DFT results

| Compound | Symmetry | Method | Hole effective mass mh* in the (001) plane [m0] | Effective hole mass along the crystallographic c axis [m0] |
|---|---|---|---|---|
| Ca4BiTe2I | I4/mmm | r²SCAN+rVV10 | 1.3 | 0.30 |